Simulation summary

Ga2InP2As (Cm), neutral Ga monovacancy, 30-atom supercell / GGA-PBEsol / mean outward shift of the defect site's first shell of neighbours: -0.255 Å / largest shift of a host atom: 0.483 Å
HfSnO4 (Cmmm), neutral Sn on the Hf site, supercell size: 24 atoms, reference: pure elements / GGA-PBE (remark: doubtful) / formation energy: 5.9 eV
Mg3H2Cl4 (I4/mmm) / GGA-PBEsol / electron effective mass: 0.65 m_e
ordered Si0.5Ge2.5N4 (Pm), neutral Si on the Ge site (site 4 of 5), 28-atom supercell / HSE06@PBE / calculated widest gap near the Fermi level: 4.098 eV / calculated gap between filled and empty levels: 4.098 eV
chalcopyrite AgGaS2 (I-42d) / SevenNet-l3i5 (machine-learned potential) / formation energy: -0.5 eV/atom [measured: formation enthalpy = -302.8 kJ/mol (298 K, EMF)]
(11-20)-oriented ferroelectric LiTaO3 surface (R3c), 7.8 Å slab / MACE-MPA-0 (machine-learned potential) / surface energy: 1.2 J/m2
Tl2SiF6 (Fm-3m), Hg-on-Tl substitution, site fraction 1/8 / GGA-PBEsol / lattice constant a: 8.357 Å / mean distance from the doped site to its 12 nearest neighbours: 2.946 Å / change in volume per atom: -1.437 %
(1 1 0)-oriented chalcopyrite CuAlSe2 surface (I-42d), 5.9 Å slab / GGA-PBEsol / surface energy: 0.4 J/m2
Ga6N3AsP2 (P31m) / r²SCAN / density of states within about 0.4 eV of the Fermi level: 0.071 states/eV per atom
(0 1 0)-oriented BaN2 surface (C2/c), 6.5 Å slab / optB88-vdW / calculated band gap: 0.0 eV
K6BiSbS8 (Cm) / GGA-PBE / volume: 31 Å³/atom
ordered PbZr0.5Ti0.5O3 (Amm2), neutral O monovacancy (next to 2 Zr), supercell size: 30 atoms, reference: pure elements / GGA-PBEsol / formation energy: 5.1 eV
Mg3Cd3SeTe5 (P3m1) / GGA-PBE / shear modulus (Hill average): 12.84 GPa / Young's modulus (Hill average): 34.42 GPa / elastic constant C11: 54.23 GPa / elastic constant C12: 29.33 GPa
poitevinite (H2CuSO5), N-on-O substitution (site 2 of 5), doped with 5% nitrogen / PBE+D3(BJ) / lattice constant a: 5.020 Å / lattice constant b: 5.225 Å / lattice constant c: 7.656 Å / mean distance from the doped site to its 2 nearest neighbours: 1.576 Å / change in volume per atom: -0.174 %
ordered Mg0.5Cd0.25Zn0.25O (Pm) / WC (remark: doubtful: it includes the strain energy of another functional's geometry) / formation energy: -1.9 eV/atom
Ta3WGe4Si4 (Cm) / GGA-PBEsol / density of states within about 0.4 eV of the Fermi level: 0.252 states/eV per atom / energy of mixing from WGeSi and TaGeSi in the Cm structure: -13.69 meV/atom